DFT results

formula; system; functional; mixing enthalpy ΔH_mix with respect to GeP and SiP in the same 2D structure [meV atom⁻¹]
Si2GeP3; ultrathin sheet; revTPSS; 4.680
Si5GeP6; ultrathin sheet; MACE-MPA-0 (machine-learned potential); -1.041